Calculated properties

compound, symmetry, case, method, ionization potential [eV]
AgCd2GaO4, "I-42m, tetragonal", "(100) slab, 7.7 Å thick layer", DFT-LDA, 6.96
Cd4ZnSTe4, R3m, "(11-20) surface, 6.6 Å film", GGA-PBEsol, 5.35
AsITe, "P21/m, monoclinic", "2D slab, 2 ML", HISS+SOC, 5.92
Ga2GeTe, "I-42d, tetragonal", "(110) slab, 4.2 Å thick layer", r²SCAN+rVV10, 5.24